DFT results

Q: What does r²SCAN+D3(BJ) give for AuAsS [Cm, monoclinic] (remark: doubtful)?
A: The mean density of states in a window of roughly ±0.2 eV centred on EF is 0.385 states/eV per atom.

Task: estimate the MS-PBEl result for YNiAuZn [R3m, rhombohedral] (+2.25% isotropic strain within the (0001) plane).
Answer: mean density of states in a window of roughly ±0.2 eV centred on EF 0.576 states/eV per atom, average vF 5.437 10⁵ m/s, strain-induced change in total energy 10.31 meV/atom and half-trace of the in-plane stress tensor (compression negative) 3.778 GPa

Task: estimate the r²SCAN+D4 result for CuC2N2Te2 [P-1, triclinic].
Answer: mean density of states in a window of roughly ±0.2 eV centred on EF 0.113 states/eV per atom

Task: estimate the DFT-r2SCAN result for IrPtCu6 [P4/mmm, tetragonal].
Answer: mean density of states in a window of roughly ±0.2 eV centred on EF 0.629 states/eV per atom

Task: estimate the revTPSS result for HfCo2Si2 [I4/mmm, tetragonal].
Answer: mean density of states in a window of roughly ±0.2 eV centred on EF 0.474 states/eV per atom

Q: What does DFT-PBEsol give for Cr2Mn [Cmcm, orthorhombic] (-0.8% isotropic strain within the (010) plane)?
A: The mean density of states in a window of roughly ±0.2 eV centred on EF is 1.218 states/eV per atom, the strain-induced change in total energy is 2.122 meV/atom and the half-trace of the in-plane stress tensor (compression negative) is -3.910 GPa.

Q: What does OFR2 give for Ti4CN [I-4m2, tetragonal]?
A: The mean density of states in a window of roughly ±0.2 eV centred on EF is 0.509 states/eV per atom.

Q: What does DFT-r2SCAN give for Au3GaAlSb5 [R3m] (on the lattice of In3GaAlSb5)?
A: The mean density of states in a window of roughly ±0.2 eV centred on EF is 0.580 states/eV per atom.